DFT results

crystal  symmetry  functional  result
FrAuBr₃  I4/mmm, no. 139  r2SCAN+rVV10 shifted to the HSE06 gap  RI at 589 nm 1.63
interface between Au(001) and orthorhombic perovskite-structured LaGaO₃(010)  -  r2SCAN+rVV10  interlayer distance at the interface 1.95 Å